First-principles data

Within r2SCAN, Suzuki-type Li6MgCl8 [Fm-3m] is found to have an electron density of states mass of 0.43 m_e, an effective density of conduction states at 300 K of 7.2e+18 per cm³, a distance to the next conduction band of 0.54 eV, a hole mass of 2.2 m_e, a hole density of states mass of 11 m_e and an effective density of valence states at 300 K of 8.9e+20 per cm³.
Within r2SCAN, Sn4Ag4Y3 [Immm] is found to have a plasma frequency of 2.97 eV, a rms Fermi velocity of 6.28 ×10⁵ m/s, a resistivity times mean free path of 37.7 ×10⁻¹⁶ Ω m², a lowest plasma frequency of 2.15 eV, a highest plasma frequency of 3.68 eV and a resistivity times mean free path along best axis of 27.0 ×10⁻¹⁶ Ω m².